Li$_2$RaSiS$_4$ (I-42m); r2SCAN+D4; average volume per atom 23 A^3/atom
Mn$_6$FeCoNi$_4$ (I4/mmm); PET-OMat-S (machine-learned potential); E$_f$ 0.0 eV atom⁻¹
BaTa$_2$S$_6$ (P-31m); HSE12s; compression modulus 42 GPa
K$_2$PbHgCl$_6$ (R3); HSE06; average volume per atom 31 A^3/atom